DFT results

Q: What does r2SCAN-D4//ωB97X-D3(BJ) give for the gas-phase dissociative ionization e⁻ + Hf(NEt2)4 → Hf(NEt2)3 + NEt2⁺ (rearranged) + 2 e⁻ (remark: not checked against measurements)?
A: The 0 K thermochemical threshold energy is 9.04 eV.

Q: What does PBE0-D3(BJ)//ωB97X-D3(BJ) give for the gas-phase dissociative ionization e⁻ + SnH3(OMe) → SnH3⁺ + OCH3 + 2 e⁻ (remark: not checked against measurements)?
A: The 0 K thermochemical threshold energy is 10.69 eV.

Task: estimate the r2SCAN-D4//ωB97X-D3(BJ) result for ion-pair production in the gas phase (e + MoO(NH2)2 → MoO(NH2)⁺ + NH2⁻ + e) (remark: not checked against measurements; a ground state's spin is unsure).
Answer: 0 K thermochemical threshold energy 10.60 eV

Q: What does CCSD(T)//ωB97X-D3(BJ) give for dissociative ionization of gaseous As(CF3) by electron impact yielding As⁺ + CF3 + 2 e⁻ (remark: not checked against measurements; an atom's spin-orbit lowering may be too small)?
A: The 0 K thermochemical threshold energy is 12.03 eV.

Q: What does B2GP-PLYP-D3(BJ)//ωB97X-D3(BJ) give for the gas-phase dissociative ionization e⁻ + MoCl5(NHtBu) → MoCl4(NHtBu)⁺ + Cl + 2 e⁻ (remark: not checked against measurements; the neutral has a lower form)?
A: The 0 K thermochemical threshold energy is 9.70 eV.

Task: estimate the CCSD(T)//ωB97X-D3(BJ) result for the reaction AlH2(OH)(g) + e⁻ → AlH2(g) + OH⁻(g) (remark: not checked against measurements).
Answer: 0 K thermochemical threshold energy 3.80 eV

Task: estimate the PBE0-D3(BJ)//ωB97X-D3(BJ) result for electron-attachment-induced NCO loss from gas-phase Te(NCO)2 giving Te(NCO)⁻ (remark: not checked against measurements).
Answer: 0 K thermochemical threshold energy 0.09 eV

Q: What does CCSD(T)//ωB97X-D3(BJ) give for electron-attachment-induced SH loss from gas-phase P(SH)2 giving P(SH)⁻ (remark: not checked against measurements)?
A: The 0 K thermochemical threshold energy is 1.37 eV.

Task: estimate the r2SCAN-D4//ωB97X-D3(BJ) result for dissociative ionization of gaseous SiCl3(OCH2CF3) by electron impact to give SiCl3, rearranged OCH2CF3⁺ and 2 outgoing electrons (remark: not checked against measurements).
Answer: 0 K thermochemical threshold energy 12.61 eV

Task: estimate the B2GP-PLYP-D3(BJ)//ωB97X-D3(BJ) result for the gas-phase dissociative electron attachment e⁻ + Co(MeCp)(CO) → Co(CO)⁻ + MeCp (remark: not checked against measurements; spin-contaminated).
Answer: 0 K thermochemical threshold energy 3.18 eV

Task: estimate the B2GP-PLYP-D3(BJ)//ωB97X-D3(BJ) result for the gas-phase dissociative ionization e⁻ + Si(tBu)F3 → Si(tBu)F2 + F⁺ + 2 e⁻ (remark: not checked against measurements).
Answer: 0 K thermochemical threshold energy 24.31 eV

Q: What does ωB97M-V//ωB97X-D3(BJ) give for the gas-phase dissociative electron attachment e⁻ + SiH3(NMe2) → SiH2(NMe2)⁻ + H (remark: not checked against measurements)?
A: The 0 K thermochemical threshold energy is 2.62 eV.

Task: estimate the r2SCAN-D4//ωB97X-D3(BJ) result for the gas-phase dissociative ionization e⁻ + SiMe3(nPr) → SiMe3⁺ + nPr + 2 e⁻ (remark: not checked against measurements).
Answer: 0 K thermochemical threshold energy 9.73 eV

Task: estimate the B2GP-PLYP-D3(BJ)//ωB97X-D3(BJ) result for the gas-phase dissociative electron attachment e⁻ + YCl3(NHMe2) → YCl2(NHMe2) + Cl⁻ (remark: not checked against measurements).
Answer: 0 K thermochemical threshold energy 2.26 eV

Task: estimate the CCSD(T)//ωB97X-D3(BJ) result for the gas-phase dissociative ionization e⁻ + [AlMe2Cl]2 → AlMe2Cl⁺ + AlMe2Cl + 2 e⁻ (remark: not checked against measurements).
Answer: 0 K thermochemical threshold energy 10.87 eV

Q: What does B2GP-PLYP-D3(BJ)//ωB97X-D3(BJ) give for the gas-phase electron-impact dissociative ionization C2F5Cl + e⁻ → F⁺ + CF2ClCF2 + 2e⁻ (parent molecule: chloropentafluoroethane) (remark: this method's mean absolute error is over its lab check's limit)?
A: The 0 K thermochemical threshold energy is 22.55 eV.

Task: estimate the r2SCAN-D4//ωB97X-D3(BJ) result for the dipolar dissociation (DD) channel e⁻ + GeClI2 → Cl⁻ + [GeI2]⁺ + e⁻ (gas phase) (remark: not checked against measurements).
Answer: 0 K thermochemical threshold energy 7.62 eV

Q: What does r2SCAN-D4//ωB97X-D3(BJ) give for the gas-phase dissociative ionization e⁻ + Mg(EtCp)2 → Mg(EtCp)⁺ + EtCp + 2 e⁻ (remark: not checked against measurements)?
A: The 0 K thermochemical threshold energy is 9.68 eV.

Task: estimate the r2SCAN-D4//ωB97X-D3(BJ) result for the gas-phase dissociative electron attachment e⁻ + Si(OH)(OtBu)2 → Si(OtBu)2 + OH⁻ (remark: not checked against measurements).
Answer: 0 K thermochemical threshold energy 2.02 eV

Q: What does PBE0-D3(BJ)//ωB97X-D3(BJ) give for electron-impact cracking of BFCl gas to BCl⁺ + F + 2e⁻ (remark: not checked against measurements)?
A: The 0 K thermochemical threshold energy is 15.29 eV.

Task: estimate the ωB97M-V//ωB97X-D3(BJ) result for the gas-phase electron-impact dissociative ionization SeOF + e⁻ → O⁺ + SeF + 2e⁻ (remark: not checked against measurements).
Answer: 0 K thermochemical threshold energy 18.04 eV

Task: estimate the B2GP-PLYP-D3(BJ)//ωB97X-D3(BJ) result for the Ir(PH3)⁺ + CO + 2e⁻ channel in electron ionization of gas-phase Ir(CO)(PH3) (remark: not checked against measurements).
Answer: 0 K thermochemical threshold energy 9.99 eV

Q: What does CCSD(T)//ωB97X-D3(BJ) give for the gas-phase dissociative electron attachment e⁻ + SiMe2(OMe) → SiMe2 + OCH3⁻ (remark: not checked against measurements)?
A: The 0 K thermochemical threshold energy is 2.23 eV.

Q: What does B2GP-PLYP-D3(BJ)//ωB97X-D3(BJ) give for the electron-induced ion-pair dissociation of gaseous SiCl3(OSiH3) into the SiCl3⁻ anion and a rearranged SiH3O⁺ cation (remark: not checked against measurements)?
A: The 0 K thermochemical threshold energy is 9.08 eV.

Q: What does CCSD(T)//ωB97X-D3(BJ) give for the gas-phase electron-impact dissociative ionization SOI2 + e⁻ → O⁺ + SI2 + 2e⁻ (remark: not checked against measurements)?
A: The 0 K thermochemical threshold energy is 17.28 eV.

Task: estimate the ωB97M-V//ωB97X-D3(BJ) result for dissociative attachment (e + RuCl → Ru + Cl⁻, gas phase) (remark: not checked against measurements; includes a large, rough spin-orbit shift; an atom's spin-orbit lowering may be too small).
Answer: 0 K thermochemical threshold energy 0.36 eV

Q: What does CCSD(T)//ωB97X-D3(BJ) give for the gas-phase dissociative electron attachment e⁻ + ZnEt(NMe2) → Zn(NMe2) + C2H5⁻ (remark: not checked against measurements)?
A: The 0 K thermochemical threshold energy is 3.33 eV.

Task: estimate the r2SCAN-D4//ωB97X-D3(BJ) result for the reaction GeF2(OH)(g) + e⁻ → GeF2(g) + OH⁻(g) (remark: not checked against measurements).
Answer: 0 K thermochemical threshold energy 0.44 eV

Q: What does PBE0-D3(BJ)//ωB97X-D3(BJ) give for the gas-phase dissociative electron attachment e⁻ + Si(allyl)H3 → SiH3 + allyl⁻ (remark: not checked against measurements)?
A: The 0 K thermochemical threshold energy is 2.48 eV.

Q: What does B2GP-PLYP-D3(BJ)//ωB97X-D3(BJ) give for the gas-phase dissociative electron attachment e⁻ + n-C4F9 → n-C3F7 + CF2⁻ (parent molecule: nonafluorobutyl radical) (remark: not checked against measurements)?
A: The 0 K thermochemical threshold energy is 1.97 eV.

Q: What does PBE0-D3(BJ)//ωB97X-D3(BJ) give for the gas-phase dissociative electron attachment e⁻ + Te(OH)(OiPr) → Te(OiPr)⁻ + OH (remark: not checked against measurements)?
A: The 0 K thermochemical threshold energy is 0.94 eV.

Q: What does PBE0-D3(BJ)//ωB97X-D3(BJ) give for the gas-phase dissociative electron attachment e⁻ + Co(EtCp)H → CoH⁻ + EtCp (remark: not checked against measurements; a ground state's spin is unsure)?
A: The 0 K thermochemical threshold energy is 2.55 eV.